Formula, Space group, Case, Functional, Remark, Result, experimental value
CaLaCu4Ge4, C2/m, -, PBE, -, formation energy from the elements -0.47 eV atom⁻¹, -
ordered Ge0.75Si0.25, R3m, -1.5% biaxial strain in the (0001) plane, PET-OMat-S (machine-learned potential), without LO-TO splitting, highest-frequency Γ mode without LO–TO splitting 393 1/cm, -
Li3AgBr4, R-3m, -, SevenNet-l3i5+D3(BJ) (machine-learned potential), -, atomic volume 20.8 Å³/atom, -
ordered Ti2In0.5Al0.5C, P-6m2, -, PBEsol, -, density of states within about 0.2 eV of the Fermi energy 0.319 states/eV per atom, -
CdGe2I6, P-3m1, -, rev-vdW-DF2, -, m_e* 0.63 m_e, -
Ge2ZrTiO6, Fm-3m, -, LAK, -, atomic volume 13.0 Å³/atom, -
InAlO3, R-3c, -, SevenNet-l3i5 (machine-learned potential), -, atomic volume 10.3 Å³/atom, -
ordered Ge0.5Si0.5O2, P-42_1m, +2.4% biaxial strain in the (001) plane, PBEsol, -, energy relative to the unstrained structure 11.74 meV per atom; mean biaxial stress (tension positive) 8.918 GPa, -
ordered Al0.8In0.2N, Immm, -, LDA, doubtful: it includes the strain energy of another functional's geometry, formation energy from the elements -1.19 eV atom⁻¹, -
B1 silver bromide, -, -0.5% biaxial strain in the (111) plane, PW91, -, computed lowest direct band-gap energy E_dir 2.438 eV, "unstrained AgBr (phase not stated): smallest direct gap 4.44 eV (4.2 K, exciton peak plus binding energy, optical absorption)"
rutile platinum dioxide, -, -, PBE, -, formation energy from the elements -0.43 eV atom⁻¹, PtO2 (phase not stated): formation enthalpy -134 kJ/mol (298 K)
NiIr, Fd-3m, -, LDA, -, spin polarization P close to the Fermi level -21.59 %; maximum local spin moment 0.660 μB, -